Simulation summary

| formula | symmetry | theory | B<sub>0</sub> [GPa] |
|---|---|---|---|
| Mg4SnZnO6 | C2/m | SevenNet-0+D3(BJ) (machine-learned potential) | 158 |
| SrInClBr2 | P21/m | MACE-MPA-0 (machine-learned potential) | 15 |
| orthorhombic InGaAl3N5 | Imm2, No. 44 | DFT (PBEsol) | 184 |
| Ta4Rh3Au5 | Cm | PET-OMat-S (machine-learned potential) | 192 |